{"formula": "slab model of the orthorhombic Pca21 HfO2 (110) surface (free-standing, 8 cation layers)", "case": "2 × 1 surface unit cell, both faces bare, polar direction [001]", "xc": "PBEsol on r²SCAN+rVV10 geometries", "remark": "not checked against measurements", "surface energy γ (mean of both faces) [J/m^2]": 1.68, "E − E(bulk monoclinic P21/c) [meV per cation]": 538.7, "energy of the parent bulk crystal relative to the bulk monoclinic (P21/c) phase [meV per cation]": 60.0, "magnitude of the vacuum-level offset between the two faces [eV]": 0.01}
{"formula": "slab model of the orthorhombic Pca21 ZrO2 (100) surface (free-standing, 6 cation layers)", "case": "P ∥ c, 1 × (O → 2 Cl) per face, 26 Å² cell", "xc": "LDA on r²SCAN+rVV10 geometries", "remark": "not checked against measurements", "surface energy γ (mean of both faces, relative to the crystal and free HCl and H2O at 0 K) [J/m^2]": 0.88, "ΔE vs. bulk m-phase (P21/c) and free HCl and H2O at 0 K [meV per cation]": 275.7, "energy of the parent bulk crystal relative to the bulk monoclinic (P21/c) phase [meV per cation]": 40.1, "ΔE_rxn per O exchanged for 2 Cl (clean-slab reference, HCl consumed, H2O formed, negative if favored) [eV]": -1.377, "magnitude of the vacuum-level offset between the two faces [eV]": 0.00}
{"formula": "slab model of the orthorhombic Pca21 Hf0.5Zr0.5O2 (101) surface (free-standing, 8 cation layers)", "case": "polar axis c, Hf and Zr in alternate planes, with 1 × (O replaced by N on the positive face and H⁺ added on the negative face) per 37 Å² cell", "xc": "one-shot HSE06 on r²SCAN+rVV10 orbitals and geometries", "remark": "not checked against measurements", "surface energy γ (mean of both faces, relative to the crystal and free NH3 and H2O at 0 K) [J/m^2]": 1.90, "ΔE vs. bulk m-phase (P21/c) and free NH3 and H2O at 0 K [meV per cation]": 612.2, "energy of the parent bulk crystal relative to the bulk monoclinic (P21/c) phase [meV per cation]": 66.1, "ΔE per added surface charge pair vs. the bare slab (NH3 consumed, H2O released, ΔE < 0 is favorable) [eV]": 0.454}
{"formula": "isolated slab of 6 cation layers cleaved from bulk rutile SnO2 (P42/mnm) along the (100) plane", "case": "both in-plane lattice parameters strained by +2%, bare faces", "xc": "r²SCAN on r²SCAN+rVV10 geometries", "remark": "not checked against measurements", "surface energy γ (mean of both faces, relative to the equally strained crystal) [J/m^2]": 1.47, "energy relative to the bulk rutile (P42/mnm) phase without strain [meV per cation]": 504.1, "energy of the equally strained crystal that it was cut from relative to the bulk rutile (P42/mnm) phase without strain [meV per cation]": 22.4, "magnitude of the vacuum-level offset between the two faces [eV]": 0.00}